DFT results

[LAK on r2SCAN geometries] amorphous In-Ga-Zn oxide (In:Ga:Zn = 2:3:1), Zn atom (bonded to 3 O at 1.85 to 1.96 Å), defect-free, quenched sample 3 (remark: such values missed their lab check; a learned potential made the glass): ⁶⁷Zn quadrupole coupling constant (C_Q) = 48.9 MHz
[LAK on r2SCAN geometries] amorphous Ga-Zn oxide (Ga:Zn = 1:5), Zn atom (with a share of the trapped electrons; neighbours O at 1.99, 2.05 and 2.10 Å; nearest metal Zn at 2.61 Å; 1.9 Å from the defect) at an O vacancy holding one H (charge -1; as H on metal; the missing O was bonded to 4 Zn; nearest metals Zn at 1.9 Å, Zn at 2.0 Å, Zn at 2.1 Å, Zn at 2.2 Å and Zn at 3.4 Å) (remark: such values missed their lab check; a learned potential made the glass; it may ionize in a larger cell; metals trap two of the electrons, and in HSE06 such forms are almost never as stable as charge +1): ⁶⁷Zn quadrupole coupling constant (C_Q) = 11.7 MHz, EFG asymmetry parameter η = 0.85
[r2SCAN with semicore states] amorphous In-Zn mixed oxide with a molar In-to-Zn ratio of 1:5, Zn atom (bonded to 3 O at 1.86 to 1.88 Å), defect-free, quenched sample 6 (remark: such values missed their lab check; a learned potential made the glass): ⁶⁷Zn quadrupole coupling constant (C_Q) = 56.9 MHz
[LAK on r2SCAN geometries] non-crystalline In–Ga–Zn oxide with [In]:[Ga]:[Zn] = 2:1:3, Zn atom (bonded to 4 O; 3.17 Å from the defect) at an O vacancy (charge 0; the missing O was bonded to 1 In and 3 Zn; nearest metals In at 1.4 Å, Zn at 1.9 Å, Zn at 2.0 Å, Zn at 2.2 Å and Zn at 3.2 Å) (remark: such values missed their lab check; a learned potential made the glass): ⁶⁷Zn quadrupole coupling constant (C_Q) = 16.5 MHz
[r²SCAN] non-crystalline In–Ga–Zn oxide with [In]:[Ga]:[Zn] = 1:3:6, Zn atom (bonded to 4 O; to 5 O without the defect; 3.09 Å from the defect) at an O vacancy (charge +2; the missing O was bonded to 1 In and 3 Zn; nearest metals Zn at 2.0 Å, Zn at 2.0 Å, In at 2.4 Å, Zn at 2.5 Å and Zn at 2.9 Å) (remark: such values missed their lab check; a learned potential made the glass): ⁶⁷Zn quadrupole coupling constant (C_Q) = 30.5 MHz, EFG asymmetry parameter η = 0.57
[HSE06 on r2SCAN geometries] amorphous Ga-Zn mixed oxide with a molar Ga-to-Zn ratio of 1:2, Zn atom (bonded to 4 O; 3.00 Å from the defect) at interstitial H (charge +1; as a hydroxyl; nearest metals Ga at 2.5 Å, Zn at 2.6 Å, Zn at 2.7 Å, Ga at 2.8 Å and Zn at 3.0 Å) (remark: such values missed their lab check; a learned potential made the glass; includes a lasting rearrangement of the glass): ⁶⁷Zn quadrupole coupling constant (C_Q) = 22.1 MHz
[LAK on r2SCAN geometries] amorphous In-Zn mixed oxide with a molar In-to-Zn ratio of 1:2, Zn atom (bonded to 4 O at 1.90 to 2.02 Å), defect-free, quenched sample 3 (remark: such values missed their lab check; a learned potential made the glass): ⁶⁷Zn quadrupole coupling constant (C_Q) = -10.6 MHz
[LAK on r2SCAN geometries] non-crystalline In–Ga–Zn oxide with [In]:[Ga]:[Zn] = 1:1:2, Zn atom (bonded to 5 O; 3.00 Å from the defect) at interstitial H (charge -1; as H on metal; nearest metals Zn at 1.7 Å, Zn at 1.8 Å, Zn at 2.8 Å, Zn at 3.0 Å and In at 3.0 Å) (remark: such values missed their lab check; a learned potential made the glass; usually not the lowest form at this charge): ⁶⁷Zn quadrupole coupling constant (C_Q) = 15.4 MHz
[r²SCAN] a-InGaZnO4 obtained at a quenching rate of 3 K ps⁻¹, Zn atom (bonded to 5 O; 3.91 Å from the defect) at an O vacancy holding one H (charge -1; as H on metal; the missing O was bonded to 2 Ga and 2 Zn; nearest metals Ga at 1.6 Å, Zn at 1.7 Å, Zn at 2.0 Å, Ga at 2.5 Å and Zn at 3.4 Å) (remark: such values missed their lab check; a learned potential made the glass; it may ionize in a larger cell; metals trap two of the electrons, and in HSE06 such forms are almost never as stable as charge +1): ⁶⁷Zn quadrupole coupling constant (C_Q) = 16.0 MHz, EFG asymmetry parameter η = 0.85
[LAK on r2SCAN geometries] non-crystalline In–Ga–Zn oxide with [In]:[Ga]:[Zn] = 3:1:2, Zn atom (bonded to 4 O; 2.84 Å from the defect) at interstitial H (charge +1; as a hydroxyl; nearest metals Zn at 2.3 Å, Zn at 2.5 Å, Zn at 2.8 Å, Ga at 3.1 Å and Zn at 3.1 Å) (remark: such values missed their lab check; a learned potential made the glass): ⁶⁷Zn quadrupole coupling constant (C_Q) = 12.9 MHz
[LAK on r2SCAN geometries] amorphous In-Ga-Zn oxide (In:Ga:Zn = 1:1:4), Zn atom (bonded to 4 O; 2.96 Å from the defect) at an O vacancy (charge 0; the missing O was bonded to 3 Zn; nearest metals Zn at 1.6 Å, Zn at 1.7 Å, Zn at 2.1 Å, Zn at 3.0 Å and Zn at 3.0 Å) (remark: such values missed their lab check; a learned potential made the glass): ⁶⁷Zn quadrupole coupling constant (C_Q) = 14.2 MHz
[LAK on r2SCAN geometries] non-crystalline In–Ga–Zn oxide with [In]:[Ga]:[Zn] = 5:1:6, Zn atom (bonded to 5 O at 2.01 to 2.38 Å), defect-free, quenched sample 6 (remark: such values missed their lab check; a learned potential made the glass; the sign means little, as η is near 1): ⁶⁷Zn quadrupole coupling constant (C_Q) = -23.1 MHz